DFT results

With SevenNet-l3i5 (machine-learned potential), we obtain for rhombohedral CdHg₃S₄ in No. 160 a volume of 26.9 Å³/atom.